{"compound": "oxidation of the Si-Si bond in the silicon cluster model SiH(SiH3)(OH)-SiH3 by aqueous H2O2/HCl", "system": "3 further explicit waters, etchant at 1 mol/L, its parts already together, multistep oxidation", "method": "r2SCAN-D4/SMD//B3LYP-D4", "remark": "this method missed its lab check", "Gibbs energy of the reactant complex relative to the separated reactants (25 °C) [kJ/mol]": 11.5, "Gibbs energy of the first transition state relative to the separated reactants (Si-O forms and 2 H transfers, 25 °C) [kJ/mol]": 48.5, "Gibbs energy of the intermediate relative to the separated reactants (adduct, 25 °C) [kJ/mol]": 41.2, "Gibbs energy of the second transition state relative to the separated reactants (2 Si-O bonds form, Si-Si breaks, O-O breaks and H transfer, 25 °C) [kJ/mol]": 74.3, "Gibbs energy of the product complex relative to the separated reactants (25 °C) [kJ/mol]": -511.6}